[PBEsol on HSE06 geometries] polar orthorhombic HfO₂ in Pca2₁, No. 29, vacancy on the hafnium sublattice, charge -1, spin 1/2, about C1 symmetry, nucleus: Hf with 7 O at 2.05 to 2.31 Å, 4.16 Å from the atom with the most spin (remark: the state is in doubt; the electron may be partly the host's own; the isotropic part lacks core polarization): A_iso(¹⁷⁷Hf) = 1.64 MHz, ¹⁷⁷Hf dipolar HFC A_dip (A∥ = A_iso + 2A_dip) = 0.39 MHz
[DD-PBE0 on HSE06 geometries] HfZrO₄ in Pc, No. 7, vacancy on the oxygen sublattice, polar orthorhombic phase, Hf and Zr in alternate (001) planes, charge +1, spin 1/2, on the O site with 1 Hf and 2 Zr at a mean 2.11 Å, about C1 symmetry, nucleus: Hf with 6 O at 2.03 to 2.18 Å, 3.92 Å from the atom with the most spin (remark: the isotropic part lacks core polarization): A_iso(¹⁷⁷Hf) = 86.8 MHz, ¹⁷⁷Hf dipolar HFC A_dip (A∥ = A_iso + 2A_dip) = 7.59 MHz
[PBEsol on HSE06 geometries] zircon-type HfSiO₄, silicon-site boron, charge +1, spin 1, about C2v symmetry, nucleus: Hf with 8 O at 2.05 to 2.32 Å, 2.32 Å from the atom with the most spin, mean of 2 alike (remark: a lower, rearranged state exists; another electronic state than HSE06's; the isotropic part lacks core polarization): A_iso(¹⁷⁷Hf) = -3.83 MHz, ¹⁷⁷Hf dipolar HFC A_dip (A∥ = A_iso + 2A_dip) = 0.84 MHz